Calculated properties

intermetallic Cu2Ag5 in C2/m by r2SCAN meta-GGA -> real part of the dielectric constant at a wavelength of 633 nm -15, imaginary permittivity ε″ at 633 nm 2.6